DFT results

We ran TASK on the Co_Cu defect (site 2 of 2) in KCu2VSe4 in Ama2 (x_Co = 25%) (remark: doubtful) and found that its total spin moment ms of the cell is 2 μB and its maximum site-projected spin moment is 2.219 μB.
We ran LDA on the neutral V_B defect in SbBN2 in P-3m1 (32-atom host supercell) (remark: doubtful: the moment doesn't fit the electron count, so bands are partly filled on this k-mesh) and found that its total spin moment ms of the cell is 1.326 μB and its maximum site-projected spin moment is 0.475 μB.
When the neutral V_Bi defect (next to 4 Se and 2 Te) in a sheet of BiSbSeTe2 (20-atom host supercell) is calculated with HSE06 (remark: doubtful), the total spin moment ms of the cell is 0.000 μB and the maximum site-projected spin moment is 0.000 μB.
We ran PBEsol on the neutral V_Na defect in NaBaCeAsO6 in F-43m (40-atom host supercell) (remark: doubtful) and found that its total spin moment ms of the cell is 0.284 μB and its maximum site-projected spin moment is 0.012 μB.
We ran PBE on Ba substituting for K in KNiPS4 in P42/mnm (1 in 4) and found that its total spin moment ms of the cell is 1 μB and its maximum site-projected spin moment is 0.284 μB.
When Zn substituting for Al (site 3 of 4) in Al4TeSeS2 in P3m1 (1 in 16) is calculated with LDA (remark: doubtful), the total spin moment ms of the cell is 0.000 μB and the maximum site-projected spin moment is 0.000 μB.
We ran PW91 on Sc9Al6C2N13 in Cm (distant dopant pair) (remark: doubtful: the moment doesn't fit the electron count, so bands are partly filled on this k-mesh) and found that its total spin moment ms of the cell is 0.592 μB and its maximum site-projected spin moment is 0.117 μB.
We ran HSE06 on the neutral Bi_Te defect (site 5 of 6) in a sheet of ScBiSb2Te6 (20-atom host supercell) (remark: doubtful) and found that its total spin moment ms of the cell is 0.500 μB and its maximum site-projected spin moment is 0.113 μB.